Simulation summary

tetragonal SrC2 (space group I4/mmm) (+1.5% uniaxial strain along [110]) was studied in PBE, where its average transverse strain equals -0.202 %.
Ru4Pb3Si (space group R3) was studied in PET-MAD-S 1.6 (machine-learned potential), where its E$_{form}$ equals 0.3 eV atom⁻¹.